r²SCAN run on MgMn4Sn6 (space group #121), 119Sn Mössbauer spectrum finished: average Mössbauer isomer shift (IS) referenced to CaSnO3 or SnO2 = 2.23 mm/s
r²SCAN run on Sn2P (space group #63), 119Sn Mössbauer spectrum finished: average Mössbauer isomer shift (IS) referenced to CaSnO3 or SnO2 = 2.66 mm/s
r²SCAN run on Ba7Sn3N2 (space group #65), 119Sn Mössbauer spectrum finished: average Mössbauer isomer shift (IS) referenced to CaSnO3 or SnO2 = 2.06 mm/s
r2SCAN+rVV10 run on NaLiSn2I6 (space group #146), 119Sn Mössbauer spectrum finished: average Mössbauer isomer shift (IS) referenced to CaSnO3 or SnO2 = 4.00 mm/s
r2SCAN+rVV10 run on Sn5TeSe4 (space group #79), 119Sn Mössbauer spectrum finished: average Mössbauer isomer shift (IS) referenced to CaSnO3 or SnO2 = 3.60 mm/s
r²SCAN run on Sr2CaRh4Sn3 (space group #115), 119Sn Mössbauer spectrum finished: average Mössbauer isomer shift (IS) referenced to CaSnO3 or SnO2 = 1.73 mm/s
r²SCAN run on Y2Cu3Sn6 (space group I4mm), 119Sn Mössbauer spectrum finished: average Mössbauer isomer shift (IS) referenced to CaSnO3 or SnO2 = 2.02 mm/s
r²SCAN run on LiSn3Sb(PO4)6 (space group #146), 119Sn Mössbauer spectrum finished: average Mössbauer isomer shift (IS) referenced to CaSnO3 or SnO2 = -0.31 mm/s
r²SCAN run on Ba3Ru2Sn7 (space group #65), 119Sn Mössbauer spectrum finished: average Mössbauer isomer shift (IS) referenced to CaSnO3 or SnO2 = 2.22 mm/s
r2SCAN+rVV10 run on K3AgSn3Se8 (space group #125), 119Sn Mössbauer spectrum finished: average Mössbauer isomer shift (IS) referenced to CaSnO3 or SnO2 = 1.63 mm/s
r²SCAN run on La2RuSn2 (space group #12), 119Sn Mössbauer spectrum finished: average Mössbauer isomer shift (IS) referenced to CaSnO3 or SnO2 = 1.86 mm/s
r2SCAN+rVV10 run on Sn4AsSe3 (space group #139), 119Sn Mössbauer spectrum finished: average Mössbauer isomer shift (IS) referenced to CaSnO3 or SnO2 = 3.35 mm/s
r²SCAN run on SrCaSn2 (space group Pmc21), 119Sn Mössbauer spectrum finished: average Mössbauer isomer shift (IS) referenced to CaSnO3 or SnO2 = 1.97 mm/s
r²SCAN run on ScPd2Sn2 (space group #59), 119Sn Mössbauer spectrum finished: average Mössbauer isomer shift (IS) referenced to CaSnO3 or SnO2 = 1.86 mm/s
r²SCAN run on Y2NiSn3 (space group #8), 119Sn Mössbauer spectrum finished: average Mössbauer isomer shift (IS) referenced to CaSnO3 or SnO2 = 1.95 mm/s
r²SCAN run on La2Zn3Sn3 (space group #47), 119Sn Mössbauer spectrum finished: average Mössbauer isomer shift (IS) referenced to CaSnO3 or SnO2 = 2.28 mm/s
r²SCAN run on Sn5As4Se (space group #12), 119Sn Mössbauer spectrum finished: average Mössbauer isomer shift (IS) referenced to CaSnO3 or SnO2 = 2.73 mm/s
r2SCAN+rVV10 run on Ra2Ag3CuSn2S8 (space group #1), 119Sn Mössbauer spectrum finished: average Mössbauer isomer shift (IS) referenced to CaSnO3 or SnO2 = 1.37 mm/s
r²SCAN run on Mg2RhSn2 (space group #12), 119Sn Mössbauer spectrum finished: average Mössbauer isomer shift (IS) referenced to CaSnO3 or SnO2 = 1.95 mm/s
r²SCAN run on Ba2MgGa3Sn4 (space group #115), 119Sn Mössbauer spectrum finished: average Mössbauer isomer shift (IS) referenced to CaSnO3 or SnO2 = 2.16 mm/s
r²SCAN run on Sc2NiSn6 (space group #65), 119Sn Mössbauer spectrum finished: average Mössbauer isomer shift (IS) referenced to CaSnO3 or SnO2 = 2.05 mm/s
r²SCAN run on Y3Ru2Sn3 (space group #12), 119Sn Mössbauer spectrum finished: average Mössbauer isomer shift (IS) referenced to CaSnO3 or SnO2 = 1.89 mm/s
r²SCAN run on Ba3Au2Sn4 (space group C2/m), 119Sn Mössbauer spectrum finished: average Mössbauer isomer shift (IS) referenced to CaSnO3 or SnO2 = 2.00 mm/s
r²SCAN run on PdAu3Sn4 (space group P2/c), 119Sn Mössbauer spectrum finished: average Mössbauer isomer shift (IS) referenced to CaSnO3 or SnO2 = 2.34 mm/s